N12 gives Sr2Ca2SiGe3N4 (space group Pm) a calculated bandgap of 0.00 eV.
HISS gives the (101) surface of TiAu2 (space group I4/mmm) (6.3 Å film) a calculated bandgap of 0.00 eV.
r²SCAN gives the (100) surface of CaRuSn (space group P4/nmm) (13.5 Å film) a calculated bandgap of 0.00 eV.
r2SCAN+SOC gives the (100) SrScP surface (space group P4/nmm, no. 129) (16.6 Å thick film) a calculated bandgap of 0.00 eV.
HSE predicts that a (010)-oriented film of TaPd6Cu5 (film thickness ca. 12 Å, Miller indices {110} in the underlying tetragonal lattice, Ag substitution at the outermost Cu positions) has a calculated bandgap of 0.00 eV.
GGA-PBEsol predicts that the (100) SrCaAg surface (space group I4mm, no. 107) (7.6 Å thick film) has a calculated bandgap of 0.00 eV.
HISS predicts that the (11-20) Au2AgZn surface (space group R-3m, no. 166) (13.1 Å thick film) has a calculated bandgap of 0.00 eV.
HSE gives the (101) BaRh2Ge2 surface (space group I4/mmm, no. 139) (7.9 Å thick film) a calculated bandgap of 0.00 eV.
PBEsol+DMFT gives Ta5Mo (space group P4/mmm) a calculated bandgap of 0.00 eV.
r²SCAN predicts that CoAgAl (space group I4mm) has a calculated bandgap of 0.00 eV.
GGA-PBEsol predicts that the (101) surface of VPt (space group P4/mmm) (19.8 Å film) has a calculated bandgap of 0.00 eV.
vdW-DF2 predicts that the (110) Pt3Cu surface (space group P4/mmm, no. 123) (5.8 Å thick film) has a calculated bandgap of 0.00 eV.